intergranular boundary parallel to (31$\bar{4}$0) in Ru by PET-MAD (a learned potential) → boundary energy 1.55 J/m², excess volume 0.246 Å
Mo Σ13(320) grain boundary by PET-MAD (a learned potential) → boundary energy 1.68 J/m², excess volume 0.151 Å